First-principles data

r²SCAN predicts that monoclinic P21/c ZrO2 with 6.25% cation-site Fe doping and 1.56% of O sites vacant for charge compensation (no applied stress, one SQS realization with cell contents Zr30Fe2O63) (remark: not checked against measurements) has a ΔE vs. Pca2_1 of -52.9 meV per formula unit.
r2SCAN+rVV10 gives O-deficient Sn-doped monoclinic ZrO2 (P21/c), 6.25% of cations replaced by Sn and 3.12% of O sites vacant without charge compensation (no applied stress, one SQS realization with cell contents Zr30Sn2O62) (remark: not checked against measurements) a ΔE vs. Pca2_1 of -16.3 meV per formula unit.
r2SCAN+rVV10 gives t-phase Hf0.25Zr0.75O2 (space group P42/nmc) with 3.12 cation% Ce (no applied stress, one SQS realization with cell contents Zr24Hf7CeO64) (remark: this method missed its lab check) a ΔE vs. Pca2_1 of 32.6 meV per formula unit.
DFT-LDA gives Y,Ti-codoped m-Hf0.5Zr0.5O2 (P21/c), 6.25% Y and 3.12% Ti per cation site, compensating V_O on 1.56% of O sites (no applied stress, one SQS realization with cell contents Zr15Hf14Y2TiO63) (remark: not checked against measurements) a ΔE vs. Pca2_1 of -38.2 meV per formula unit.